First-principles data

## Cs₂RhF₆ (I4/mmm)
DFT-r2SCAN results
calculated direct band gap: 0.51 eV

## Cd₂Ge₇O₁₆ (P4̄b2)
DFT-HSE06 results
calculated direct band gap: 4.36 eV
calculated band gap in the presence of spin-orbit coupling: 4.30 eV

## K₂EuWO₄(PO₄) (Ibca)
DFT-HSE06 results
calculated direct band gap: 3.54 eV

## KNa₃MoO₅ (C2/m)
DFT-HSE06 results
calculated direct band gap: 4.51 eV
calculated band gap in the presence of spin-orbit coupling: 4.50 eV